Calculated properties

With DFT-PBEsol, we obtain for a (11-20)-oriented In3P2Sb surface [P3m1, no. 156] (8.6 Å film) an electron affinity of 3.94 eV.
With r2SCAN+D3(BJ), we obtain for a 2D slab of PAsO4 [Pnma, no. 62] (1 layer) an electron affinity of 4.16 eV.
With DFT-PBEsol, we obtain for a (10-10)-oriented wurtzite SiGe surface [P6_3mc, no. 186] (16.9 Å film, hydrogen-capped) an electron affinity of 3.70 eV.
Calculations on a (100)-oriented t-HfO2 surface (5.3 Å film) with DFT-PBE yield an electron affinity of 2.04 eV. In experiments on HfO2 (phase not stated), the electron affinity is 2.7 eV.